DFT results

* a-HfO2 with a surface OH coverage of 6.7 per nm², reaction [CHO2]* + Hf(NMe2)4 → NMe2* + [CHO2]Hf(NMe2)3* (Hf(NMe2)4 = tetrakis(dimethylamido)hafnium) at a full inhibitor layer of HCOOH (bound by HCOOH + OH* → CHO2* + H2O; 6.7 per nm²), less one molecule per cell,, 1.19 nm² cell, gas at 10 Pa: transition-state theory on optB88-vdW//r²SCAN+rVV10 (remark: not checked against measurements; from a constrained structure, not a true saddle; one patch of a glass that a learned potential made; with estimated vibrations) log10 of the rate constant of the reaction from the adsorbed state in s⁻¹ (250 °C) 11.6